Compound, System, Theory, Remark, Mean effective coordination number of Dy, Mean bond length of Dy [Å], Mean Bader charge of Dy [e], Shortest distance from Dy to Dy [Å], Shortest distance from Dy to O vacancy [Å], Mean change in the bond vectors far from the dopants [Å]
unsupported 6-cation-layer (001) slab cleaved from ferroelectric o-Hf0.5Zr0.5O2 (Pca21), "polar axis c, Hf and Zr in alternating planes, 1×2 cell, with 2 OH⁻ on the positive face and 2 H⁺ on the negative face, doped with 2 Dy for Hf and 1 O vacancy per 53 Å² cell, dopants in the outermost cation layer at the positive face", r2SCAN+rVV10, not checked against measurements; includes a lasting rearrangement of the host, 5.6, 2.279, 2.13, 3.50, 1.95, 0.01
"slab model of the monoclinic HfO2 (001) surface (P21/c, free-standing, 6 cation layers)", "2×1, no adsorbates, 2 Dy_Hf + 1 V_O / 53 Å², dopants in the outermost cation layer", r2SCAN+rVV10, not checked against measurements, 4.7, 2.212, 2.08, 4.12, 2.26, 0.02